Simulation summary

CrSi (P213), +1.5% biaxial strain in the (111) plane | PBEsol | strain energy per atom 6.979 meV/atom | average in-plane stress (σ_xx + σ_yy)/2 (tensile > 0) 6.179 GPa
trigonal In2AlP2As (P3m1, no. 156), (0001)-plane biaxial strain: -1.6% | PET-OMAD-S (machine-learned potential) | strain energy per atom 5.415 meV/atom | average in-plane stress (σ_xx + σ_yy)/2 (tensile > 0) -2.247 GPa
monoclinic Sn4Ge2Se3Te3 (P2/m, no. 10), (001)-plane biaxial strain: -1% | r2SCAN | strain energy per atom 1.503 meV/atom | average in-plane stress (σ_xx + σ_yy)/2 (tensile > 0) -0.822 GPa
trigonal HgAsSb (P3m1, no. 156), (0001)-plane biaxial strain: +2% | r2SCAN | strain energy per atom 2.598 meV/atom | average in-plane stress (σ_xx + σ_yy)/2 (tensile > 0) 0.500 GPa
monoclinic cesium cadmium zinc germanide (Cs4CdZnGe2) (C2/m, no. 12), (001)-plane biaxial strain: -1.5% | PET-OMAD-S (machine-learned potential) | strain energy per atom 1.496 meV/atom | average in-plane stress (σ_xx + σ_yy)/2 (tensile > 0) -0.432 GPa
cubic intermetallic NbRuCo4 (F-43m, no. 216), (111)-plane biaxial strain: +1.5% | PBEsol | strain energy per atom 6.447 meV/atom | average in-plane stress (σ_xx + σ_yy)/2 (tensile > 0) 6.027 GPa
ScRhSnAl4 (P4/mmm), +1% biaxial strain in the (100) plane | SevenNet-l3i5 (machine-learned potential) | strain energy per atom 1.878 meV/atom | average in-plane stress (σ_xx + σ_yy)/2 (tensile > 0) 1.607 GPa
low-temperature monoclinic barium bismuth oxide (P2_1/c, no. 14), (001)-plane biaxial strain: +1% | PET-OMAD-S (machine-learned potential) | strain energy per atom 2.098 meV/atom | average in-plane stress (σ_xx + σ_yy)/2 (tensile > 0) 2.025 GPa